According to PBEsol, Pb3Se2Te (space group P-3m1) (-1.5% biaxial strain in the (0001) plane) has an energy relative to the unstrained cell of 3.072 meV/atom and a mean in-plane stress, positive in tension of -1.081 GPa.